Computed values

Q: What does DFT (PBEsol) give for the band of the rock of CH3 bonded to Si (mixed with the antisymmetric Si-C stretch of CH3 bonded to Si; bend of SH bonded to Ge; the 2nd highest in wavenumber of 3 such; 2 modes per cell) at the reacting site after the step S-H* + SiMe3(NMe2) → S-SiMe3* + HNMe2 on SH/H-terminated Ge(100)-(2×1) (one of each per dimer, all SH on the same side of the dimer row) (supercell cross-section 1.3 nm²) (remark: the product may have lower forms)?
A: The harmonic wavenumber (intensity-weighted mean) is 735 cm-1.

Q: What does rev-vdW-DF2 give for the band of the bend of OH bonded to Si (mixed with the symmetric Si-O stretch of OH bonded to Si; the 3rd highest in wavenumber of 3 such; one mode per cell) at the reacting site after the step Si-O-H* + HfCl4 → Si-O-HfCl3* + HCl (earlier: SiCl4 binds at O-H and loses Cl as HCl, then H2O replaces the grafted group's Cl with OH, releasing HCl (three times)) on α-cristobalite SiO$_2$(101) with a single-silanol density of 4.9 nm⁻² (supercell cross-section 1.6 nm²) (remark: such values missed their lab check in r2SCAN+rVV10; the product may have lower forms)?
A: The harmonic wavenumber is 791 cm-1.

Task: estimate the rev-vdW-DF2 result for the band of the Ga-O stretch of OH bonded to Ga and Hf (mixed with the Hf-O stretch of OH bonded to Ga and Hf; one mode per cell) at the reacting site after the step O-HfCl3* + H2O → O-HfCl2(OH)* + HCl (earlier: HfCl4 binds at O-H and loses Cl as HCl) on a-InGaZnO$_4$ with 6.9 surface OH sites per nm² (supercell cross-section 1.2 nm²) (remark: such values missed their lab check in r2SCAN+rVV10; one small patch, and a learned potential made the glass; other bonds also changed, which the equation doesn't show; the product may have lower forms; less sure, as it couples to atoms that were held).
Answer: harmonic wavenumber 439 cm-1

Q: What does DFT (PBEsol) give for the band of the symmetric N-H stretch of weakly hydrogen-bonded NH2 bonded to Si (5 modes per cell) at the reacting site before the step Ru(dmbd)(CO)3 → Ru(dmbd)(CO)2* + CO (dmbd = 2,3-dimethylbutadiene) on β-Si$_3$N$_4$(0001) with 6.0 NH$_2$/nm² and 6.0 NH/nm² (supercell cross-section 1.5 nm²) (remark: such values missed their lab check in r2SCAN+rVV10)?
A: The harmonic wavenumber (intensity-weighted mean) is 3367 cm-1.

Q: What does r2SCAN+rVV10 give for the band of the skeletal bend at CH bonded to two C and Co (mixed with the antisymmetric Co-C stretch of CH bonded to two C and Co; 2 modes per cell) at the reacting site after the step CoCp(CO)2 → Co(C5H5)(CO)* + CO* on clean Mo(110) surface (supercell cross-section 1.1 nm²) (remark: such values missed their lab check in r2SCAN+rVV10; the product may have lower forms)?
A: The harmonic wavenumber (intensity-weighted mean) is 589 cm-1 and the harmonic wavenumber with D in place of H is 525 cm-1.

Q: What does PBEsol at r2SCAN's lattice give for Sn on Si's site next to interstitial C in diamond cubic Si [Fd-3m] (charge -1, Cs symmetry, local vibrational mode: the 2nd highest of 4 found about its light atoms) (remark: the defect has a further local mode, which wasn't calculated)?
A: The harmonic wavenumber (64-site cell, one k-point) is 826 cm-1.

Task: estimate the DFT (PBEsol) result for the band of the skeletal bend at C bonded to Mo and O (mixed with the skeletal bend at Mo bonded to three Al and five C; the 3rd highest in wavenumber of 4 such; 2 modes per cell) at the reacting site after the step Mo(CO)6 → Mo(CO)5* + CO* on bare Al(111) (1.1 nm² cell) (remark: such values missed their lab check in r2SCAN+rVV10; the product may have lower forms).
Answer: harmonic wavenumber (intensity-weighted mean) 371 cm-1

Q: What does DFT (PBEsol) give for the band of the bend of CH bonded to two C and Ir (mixed with the C-C stretch of CH bonded to two C and Ir; the 4th highest in wavenumber of 5 such; 4 modes per cell) at the reacting site after the step RuCp2 → Ru(C5H5)* + C5H5* on clean Ir(111) surface (supercell cross-section 1.0 nm²) (remark: such values missed their lab check in r2SCAN+rVV10; the product may have lower forms)?
A: The harmonic wavenumber (intensity-weighted mean) is 911 cm-1.